OH-terminated α-cristobalite SiO2(101) with 4.9 single Si-OH groups per nm², band of the C-C stretch of CH3 bonded to C (mixed with the rock of CH3 bonded to C; the lower in wavenumber of 2 such; 4 modes per cell) at the reacting site after the step O-H* + Hf(NEt2)4 → O-Hf(NEt2)3* + HNEt2, 1.6 nm² per periodic cell; r²SCAN+rVV10 (remark: the product may have lower forms); average length of the stretching bonds: 1.525 Å; longitudinal Cartesian force constant between the bonded atoms: 17.6 eV/Å²; proportion of the band due to the named motion: 40 %